{"compound": "BN adsorbed on the Si-terminated (112) surface of tetragonal WSi2", "method": "rev-vdW-DF2", "remark": "the surface itself rearranges", "shortest B-Si distance (adsorbate B, surface Si) [angstrom]": 2.02, "shortest B-W distance (adsorbate B, surface W) [angstrom]": 2.47, "shortest N-Si distance (adsorbate N, surface Si) [angstrom]": 1.72, "shortest N-W distance (adsorbate N, surface W) [angstrom]": 2.33, "internal B-N bond length of the adsorbate [angstrom]": 1.37}